Calculations on C<sub>3</sub>Se<sub>2</sub>Cl<sub>4</sub> (No. 11) with r²SCAN+rVV10 yield a shortest C–C distance of 1.39 Å, a shortest C–Cl distance of 1.68 Å, a shortest C–Se distance of 1.86 Å and a shortest Se–Cl distance of 3.07 Å.